Calculated properties

Q: What does r2SCAN give for Pd4Pt2Au3 (space group C2/m)?
A: The imaginary part of the interband dielectric function at 3 eV is 11 and the imaginary part of the interband dielectric function at 5 eV is 4.8.